{"formula": "BaLa2Mg9", "sg": "R-3m", "xc": "r2SCAN", "5p orbital population per Ba atom (occupied states)": 6.0, "band center ε_5p − E_F of occupied Ba states [eV]": -13.92, "5d orbital population per La atom (occupied states)": 2.8, "band center ε_5d − E_F of occupied La states [eV]": -1.07, "4f orbital population per La atom (occupied states)": 0.1, "band center ε_4f − E_F of occupied La states [eV]": -0.60}
{"formula": "Cs3(SeO4)F", "sg": "I4/mcm", "xc": "r2SCAN", "volume [Å³ per atom]": 22.4}
{"formula": "Y4GaN3", "sg": "P63/mmc", "xc": "r2SCAN", "volume [Å³ per atom]": 17.2}
{"formula": "Cu2MnTi3S8", "sg": "R-3m", "xc": "r2SCAN", "Cu 3d contribution to N(E_F) in states per eV per Cu atom": 0.10, "Mn 3d contribution to N(E_F) in states per eV per Mn atom": 0.34, "Ti 3d contribution to N(E_F) in states per eV per Ti atom": 0.75, "S 3p contribution to N(E_F) in states per eV per S atom": 0.13}
{"formula": "Ti8Sn2C3N3", "sg": "P-3m1", "xc": "r2SCAN", "bulk modulus B [GPa]": 198}
{"formula": "Li4NiFeO6", "sg": "C2", "xc": "r2SCAN+U", "electron density-of-states effective mass [m_0]": 5.0, "300 K effective density of conduction-band states N_C [cm^-3]": 2.8e+20, "separation between the lowest conduction band and the next one of the same spin [eV]": 0.08, "hole effective mass m_p* [m_0]": 14, "m_h* (DOS) [m_0]": 16, "effective valence band density of states (300 K) [cm^-3]": 1.5e+21}
{"formula": "HfFeGe2", "sg": "P4/nmm", "xc": "r2SCAN", "plasma energy [eV]": 3.12, "rms electron group velocity at E_F [×10⁵ m/s]": 3.99, "figure of merit ρ_0λ [×10⁻¹⁶ Ω m²]": 22.2, "minimum plasma frequency [eV]": 1.29, "largest intraband plasma frequency [eV]": 3.71, "resistivity × MFP along the best axis [×10⁻¹⁶ Ω m²]": 16.0}
{"formula": "Ba8NiAu2Zn", "sg": "P2/m", "xc": "r2SCAN", "magnitude of e²qQ/h at the Zn site [MHz]": 5.84, "position of the highest-frequency peak in the zinc NQR spectrum [MHz]": 1.60}